Computed values

Formula & Space group & Case & Functional & Remark & Result \\
\hline
CuAl2 & I4/mcm & cleavage on the (100) plane, C16 structure, a cut that shares one atomic plane's atoms between the two sides, with Al outermost on both sides & DFT-r2SCAN & not checked against measurements; this cut was chosen for its relaxed work, and a flat one may break fewer bonds & rigid work of separation (both faces together, unrelaxed) 3.31 J/m²; peak traction (in rigid separation) 19.3 GPa; opening at the peak traction 0.65 Å; rigid work of separation per broken bond 0.40 eV \\
molybdenum carbide Mo2C & Pbcn & cleavage on the (100) plane, ζ-Fe2N-type (a < c < b), cleaved within a layer whose atoms are divided between the two surfaces, C termination on both & r2SCAN+rVV10 on r2SCAN geometries & not checked against measurements; this cut was chosen for its relaxed work, and a flat one may break fewer bonds & rigid work of separation (both faces together, unrelaxed) 7.82 J/m²; peak traction (in rigid separation, estimated at r2SCAN's peak opening) 51.2 GPa \\